First-principles data

A surface Ir atom (bonded to 9 Ir, and to N and Ti of the adsorbate; 0.2 Å above the adsorbate-free surface's top heavy atom) beside the adsorbed product of the step Ti(NMe2)3* → Ti(NMe2)2* + NMe2* (earlier: Ti(NMe2)4 dissociates at its bond to NMe2) on bare (111)-oriented iridium surface (θ = 0.98 nm⁻²) was studied in RPBE ΔSCF on r²SCAN+rVV10 geometries (remark: its lab check passed, but had no case like this; the product may have lower forms), where its Ir 4f7/2 binding energy (referenced to the Fermi level, calibrated to one measured line) equals 60.72 eV and its Ir 4f7/2 core-level shift with respect to the substrate line equals -0.09 eV.